Computed values

bilayer of a-Al2O3 on top of a-InGaZnO4, Al atom (bonded to 5 O at 1.83 to 1.93 Å and 1 F at 2.08 Å; bonded to the added F; 1.2 Å into the amorphous Al2O3 from the interface) at W on Ga's site with added F (charge +2; at the interface) in a stack by HSE06 (remark: one small model of the interface; includes a wider rearrangement of the stack; atoms move off their sites) => IAO atomic charge of aluminum in the electronic ground state 1.30 e
SiO2 on (001)-oriented Si, added Al atom (bonded to 3 O at 1.67 to 1.69 Å; 3.2 Å into the amorphous SiO2 from the interface) at a Si dangling bond (backed by three O) with Al in place of the Si (charge 0; 3.2 Å into the amorphous SiO2 from the interface) in a stack by HSE06 (remark: one small model of the interface) => IAO atomic charge of aluminum in the electronic ground state 1.50 e
orthorhombic Hf0.5Zr0.5O2(100) on amorphous Al2O3, Al atom (bonded to 5 O at 1.80 to 1.90 Å; 2.3 Å from the defect's centre; 0.8 Å into the amorphous Al2O3 from the interface) at an O vacancy (charge 0; at the interface) in a stack by HSE06 (remark: one small model of the interface; the alloy is an ordered stand-in) => IAO atomic charge of aluminum in the electronic ground state 1.14 e
Al2O3/GaN(0001), Al atom (bonded to 1 H at 1.67 Å and 4 O at 1.82 to 1.93 Å; bonded to the added H; 2.0 Å into the amorphous Al2O3 from the interface at the Ga face (0001) of GaN) at an O vacancy with added 2 H (charge 0; 0.7 Å into the amorphous Al2O3 from the interface at the Ga face (0001) of GaN) in a stack by HSE06 (remark: one small model of the interface; the glass has partly ordered) => IAO atomic charge of aluminum in the electronic ground state 1.19 e
Al2O3 on Al0.25Ga0.75N(0001), Al atom (bonded to 5 O at 1.81 to 1.98 Å and 1 F at 2.10 Å; bonded to the added F; 1.8 Å into the amorphous Al2O3 from the interface at the Ga face (0001) of Al0.25Ga0.75N) at an O vacancy with added F (charge +1; 0.8 Å into the amorphous Al2O3 from the interface at the Ga face (0001) of Al0.25Ga0.75N) in a stack by HSE06 (remark: one small model of the interface; the glass has partly ordered) => IAO atomic charge of aluminum in the electronic ground state 1.32 e
amorphous Al2O3 on amorphous InGaZn4O7, Al atom (bonded to 4 O at 1.74 to 1.89 Å; 2.6 Å from the defect's centre; 2.2 Å into the amorphous Al2O3 from the interface) at interstitial O (charge 0; 1.4 Å into the amorphous Al2O3 from the interface) in a stack by HSE06 (remark: one small model of the interface; includes a wider rearrangement of the stack; atoms move off their sites) => IAO atomic charge of aluminum in the electronic ground state 1.37 e